Simulation summary

formula & space group & system & method & Ge surface-atom displacement along the outward normal, referenced to the slab center [Å] \\
\hline
(100)-oriented orthorhombic Gd$_2$GeO$_5$ surface & Pnma, no. 62 & terminated by Ge over O, half a plane of O, half a plane of O and Gd & r²SCAN & -0.07 \\